[PBEsol] CaAlSiN3 (space group Cc): largest atomic displacement in the electron polaron = 0.000 Å